Calculated properties

Q: What does PBEsol ΔSCF on r²SCAN+rVV10 geometries give for a surface Ru atom (bonded to 9 Ru, and to O of the adsorbate; level with the adsorbate-free surface's top heavy atom) beside the adsorbed product of the step MoO2Cl* → MoO2* + Cl* (earlier: MoO2Cl2 dissociates at its bond to Cl) on clean (0001) surface of ruthenium (coverage 0.99 per nm²) (remark: its lab check passed, but had no case like this; the product may have lower forms)?
A: The core-level Ru 3d5/2 binding energy (from the Fermi level, calibrated to one measured line) is 280.02 eV and the core-level Ru 3d5/2 binding-energy shift (relative to the substrate's own line) is 0.02 eV.

Task: estimate the RPBE ΔSCF on r²SCAN+rVV10 geometries result for a surface Ru atom (bonded to 6 Al and 4 Ru, and to Cl of the adsorbate; level with the adsorbate-free surface's top heavy atom; one of 2 alike) beside reacted MoCl5 (split into Cl4Mo (on Al and Ru) and Cl (on Al and Ru)) on bare RuAl(110) surface (coverage 1.00 per nm²) (remark: its lab check passed, but had no case like this; its calibration, in a metal, may not carry over; other products may be lower).
Answer: core-level Ru 3d5/2 binding energy (from the Fermi level, calibrated to one measured line) 278.64 eV